Computed values

Within HSE06, a neutral selenium vacancy (V_Se) in orthorhombic AgCa4LiAs2Se2 (#59) is found to have a change in total cell magnetization due to one vacancy of 0.00 Bohr magnetons.